Simulation summary

1. O9Sn3TiZr2 (Amm2): PBEsol (remark: doubtful) electron band mass 0.37 m0
2. AgBr (F-43m), +1.5% biaxial strain in the (001) plane: r2SCAN electron band mass 0.24 m0; vs measured: unstrained AgBr (rocksalt, Fm-3m): electron mass 0.288 m_e (polaron mass, cyclotron resonance)
3. ordered GaP0.5As0.5 (P-4m2), +1% biaxial strain in the (100) plane: PW91 electron band mass 0.04 m0
4. 3R-S2W (R3m), +2% uniaxial strain along [0001]: r2SCAN+D3(BJ) electron band mass 0.57 m0
5. O6Si2Zr (C222), +1.5% biaxial strain in the (001) plane: PBE electron band mass 0.66 m0
6. BaSrHf2O6 (Fm-3m): PBE (remark: doubtful: the cell's symmetry or starting geometry may have kept it from a lower structure) electron band mass 0.47 m0
7. AuC2N2Na (R-3): r2SCAN electron band mass 0.26 m0
8. GeTiO2Te (I4mm): r2SCAN (remark: doubtful: the gap is so narrow that the bands may be inverted) electron band mass 0.74 m0
9. ordered GeS0.25Se0.25Te0.5, free-standing 2D crystal, +1% biaxial strain in its plane: rev-vdW-DF2 electron band mass 0.20 m0
10. ordered Ge1.5Si1.5N4 (R-3m): revPBE electron band mass 0.36 m0
11. ordered Na0.5Li0.5NbO3 (R3): PBEsol electron band mass 1.20 m0
12. O3Sn2 (P21/c): r2SCAN electron band mass 0.89 m0